First-principles data

bare Ru(0001), reaction Ru(tmm)(CO)3 → Ru(tmm)(CO)2* + CO* (Ru(tmm)(CO)3 = tricarbonyl(trimethylenemethane)ruthenium) at a full inhibitor layer of trimethylamine (bound by NMe3 → C3H8N* + ½ H2; 3.2 per nm²), less one molecule per cell,, 1.57 nm² cell
functional: r2SCAN+rVV10
remark: the inhibitors move aside, over an unknown barrier
Bader atomic charge of the C atom taking part in the reaction, at the transition state: 0.47 e